First-principles data

Compound & System & Method & Remark & C_Q(⁷¹Ga) [MHz] \\
\hline
a-InGaZnO4 (low density, 5.24 g/cc) & Ga atom (bonded to 4 O; 3.73 Å from the defect) at an O vacancy (charge 0; the missing O was bonded to 2 In and 2 Zn; nearest metals In at 2.1 Å, In at 2.1 Å, Zn at 2.5 Å, Zn at 2.6 Å and Ga at 3.7 Å) & LAK on r2SCAN geometries & such values missed their lab check; a learned potential made the glass; includes a lasting rearrangement of the glass & 6.5 \\